First-principles data

* Hf2OsPdP2 in P-4m2: MS1 ΔH_f -0.65 eV per atom
* ZnSiO3 in R32, biaxially strained by -1% in the (0001) plane: GGA-PBEsol static dielectric constant κ 15.9
* TiMnCo4 in F-43m, +1.5% biaxial strain in the (001) plane: MACE-MPA-0 (machine-learned potential) strain energy E_s 3.905 meV per atom, average of the two in-plane principal stresses (tension taken as positive) 3.301 GPa
* PtPd2Ga in Fmmm: r²SCAN calculated band gap E_g 0.00 eV
* Nb3VAu2 in C2/m: r²SCAN ΔH_f -0.11 eV per atom
* Fe14CoCd in Cmmm, biaxially strained by +2.4% in the (001) plane: r²SCAN V/N 12.5 Å³ per atom
* MgTeMoO6 in P21212, biaxially strained by +3% in the (001) plane: HSE calculated band gap E_g 4.24 eV
* Sn2As3O10 in Cm: r²SCAN ρ_calc 4.877 g/cm³, mean distance to the closest neighbouring atom 1.752 Å, cell parameter a 5.640 Å, cell length b 15.01 Å, unit-cell edge length c 5.056 Å, conventional unit cell angle β 98.06 degrees
* ordered GeS0.25Se0.75 in Pm, -2% [010] uniaxial strain: rev-vdW-DF2 V/N 22.9 Å³ per atom
* IrO2 in Pa-3: GGA-PBEsol calculated band gap E_g 0.00 eV; vs expt.: IrO2 (rutile, P42/mnm): band gap 0 eV (metallic, no gap)
* B2S2O9 in C2, at 3 GPa: DD-RSH-CAM calculated band gap E_g 12.34 eV
* Ti3Co3NiPtAl2 in Cm, -3.6% [010] uniaxial strain: r²SCAN V/N 13.1 Å³ per atom
* Mn2Co5Si in Pbam: vdW-DF2 (remark: doubtful: the result may owe much to the strain of another method's geometry) spin polarisation of the electronic states near the Fermi level 2.11 %, largest single-site spin moment (m_max) 2.668 Bohr magnetons
* MnFe4Co4Ni in P4mm: GGA-PBEsol total magnetic moment per atom 1.44 μ_B/atom
* KDyTe2 in R-3m: GGA-PBEsol ΔH_f -1.36 eV per atom
* Mo4Ni in Fmmm: r²SCAN mean density of states in a window of roughly ±0.2 eV centred on E_F 0.683 states/eV per atom